{"formula": "O–Sn_Si–O hop of Si at Si(001)/SiO2 (model A, site 8, Sn at the Si⁴⁺ position, θ(Si–O–Si) = 134°, 125°) at strain ε = +0.7%", "xc": "PET-MAD (a learned potential)", "formation energy with respect to the atom in crystalline silicon [eV]": 2.56, "energy after the jump minus energy before [eV]": -2.73}
{"formula": "Ge(Si3+ site)-CH2(O site)-Si4+ migration pathway of O in amorphous SiO2 with a single V_O (across #42, Si-O-Si = 155 deg)", "xc": "PET-MAD (a learned potential)", "energy after the jump minus energy before [eV]": -0.669, "energy barrier for the hop [eV]": 1.37}